Calculated properties

Crystal & Symmetry & Case & Theory & Mean nearest-neighbour (NN) spacing [Å] & Film thickness (nucleus to nucleus) [Å] & Minimum atomic pair distance r_min [Å] \\
\hline
WC-type niobium nitride(112̄0) surface & - & 8.9 Å thick film & PBE & 2.155 & 7.198 & 2.055 \\
WTiO₄(001) surface & No. 14 & 7.5 Å thick film & PBE & 1.902 & 6.354 & 1.841 \\